First-principles data

α-GaN, Be(Ga)-Zn(Ga) pair, charge -1, spin 1/2, about C1 symmetry, nucleus: Ga with 4 N at 1.94 to 1.95 Å, 1.95 Å from the atom with the most spin | r²SCAN on HSE06 geometries (remark: the isotropic part lacks core polarization; in a test radical the isotropic part was over 25% off the all-electron value) | isotropic ⁶⁹Ga hyperfine coupling a: -97.8 MHz | axial ⁶⁹Ga hyperfine coupling b (A∥ = a + 2b): -1.17 MHz